Calculated properties

Crystal; Space group; System; Theory; Remark; Result; experimental value
VMoCo2Ni2; C2, No. 5; -; PET-OMat-S (machine-learned potential); -; compression modulus 220 GPa; -
MoRuN2; P6_3/mmc, No. 194; -; rSCAN; -; DOS within ~0.4 eV of EF 0.732 states/eV per atom; -
Nb2CSn MAX phase; P63/mmc; Sb substituting for Sn, 25% Sb; r²SCAN; -; "lattice parameter a 3.291 angstrom; unit cell dimension c 13.58 angstrom; mean distance between the dopant and its 12 nearest neighbours 3.097 angstrom; relative variation of the volume per atom 0.205 %"; -
orthorhombic BaPbO3; -; -; r²SCAN; -; ΔHf -1.92 eV atom⁻¹; -
AlTaO4 (1 1 0) surface; I4_1md, No. 109; 9.2 Å thick film; r²SCAN; -; calculated min. direct gap 3.535 eV; -
TaNbC (11-20) surface; P3m1, No. 156; 7.8 Å thick film; GGA-PBE; -; DOS within ~0.2 eV of EF 0.643 states/eV per atom; -
Cu4Al3; R-3m; (11-20) surface, 4.0 Å film; r²SCAN; -; vacuum work function 4.42 eV; -
HfMoN2O2 (1 1 0) surface; C2/m, No. 12; 3.7 Å thick film; HSE06@PBE; doubtful: the cells may differ in a second way, such as a distortion that only some of them made, so their differences needn't come from the stated change; calculated E_gap 2.85 eV; -
InGaNAs; R3m, No. 160; -; GGA-PBEsol; -; cell volume per atom 18.7 Å³/atom; -
CsCl-type LiHg; Pm-3m, No. 221; Au_Hg center, 1/16 substitution; r²SCAN; doubtful; substitutional energy -0.39 eV; -
Li2AgSn2; I41/amd; (001) surface, 19.8 Å film; GGA-PBEsol; -; DOS within ~0.2 eV of EF 0.382 states/eV per atom; -
L11 CoPt (11-20) surface; -; 6.7 Å thick film; MEAM (force field); -; E_surf 2.30 J/m2; -
CoNiCuAl3; C2, No. 5; Ge_Ni center, 1/4 substitution; r²SCAN; -; DOS within ~0.4 eV of EF 0.361 states/eV per atom; -
LaB12; Fm-3m, No. 225; -; LDA+SOC; -; DOS within ~0.4 eV of EF 0.087 states/eV per atom; -
MoSeTe; P-6m2, No. 187; -; r2SCAN+rVV10; -; "calculated maximum gap around the Fermi energy 0.677 eV; calculated energy separation between the highest filled and lowest empty states 0.677 eV"; -
ordered Bi2Se1.5Te1.5; P2/m, No. 10; -; LDA (VWN); doubtful: the gap is so narrow that the bands may be crossed or inverted; calculated min. direct gap 0.074 eV; -
BiSb3Se3Te3; Cm, No. 8; two-dimensional (2D) nanosheet, 2-layer-thick film; r²SCAN; doubtful; ionization potential (IP) 5.40 eV; -
Bi2O2Se (1 0 1) surface; I4/mmm, No. 139; 11.1 Å thick film; revPBE; -; ionization potential (IP) 4.42 eV; Bi2O2Se (I4/mmm): ionisation energy 5.1 eV (n-type, valence band level)
S-MgCuAl2; -; neutral Va_Mg center, 32-atom simulation cell, with respect to the elemental phases; r2SCAN+rVV10; doubtful: it includes the strain energy of another functional's geometry; E_form 1.50 eV; -
monoclinic ZrO2; P21/c; (001) surface, 5.2 Å film; HSE06@PBE; -; electron affinity 2.43 eV; ZrO2 (phase not stated): electron affinity 2.07 eV
Sc5InN6; C2/m; -; GGA-PBEsol; -; "hole effective mass (harmonic mean over directions) 0.354 m_e; Hill-averaged shear modulus GH 146.1 GPa; isotropic Young's modulus in the Voigt–Reuss–Hill (VRH) scheme 354.7 GPa; ν_VRH 0.214; longitudinal wave velocity of the polycrystalline aggregate 8.848 km s⁻¹"; -
RuFe2Ni; P4/mmm, No. 123; -; PET-OMat-S (machine-learned potential); without LO-TO splitting; highest Γ-point phonon frequency 250 cm⁻¹; -
Na2TaSbO6; P2_1/c, No. 14; -; r²SCAN; -; ΔE_mix vs. Pnma NaTaO3 and Pnma NaSbO3 -13.09 meV/atom; -
InGaAlP3 (11-20) surface; P3m1, No. 156; 5.9 Å thick film; GGA-PBEsol; -; calculated min. direct gap 0.644 eV; -